Calculations on LuSnSbO₆ in #149 with vdW-DF2 yield a C33 of 158.1 GPa, a C44 of 82.31 GPa, a ν_H of 0.272, a polycrystalline longitudinal sound velocity of 5.779 km/s, an isotropic aggregate V_S of 3.233 km/s and a Debye characteristic temperature from elastic data of 447.5 K.

With HSE06 hybrid DFT, we obtain for ordered Ti₀.₂Zr₀.₈ in #87 a C33 of 122.6 GPa, a C44 of 62.68 GPa, a ν_H of 0.311, a polycrystalline longitudinal sound velocity of 4.903 km/s, an isotropic aggregate V_S of 2.568 km/s and a Debye characteristic temperature from elastic data of 304.7 K.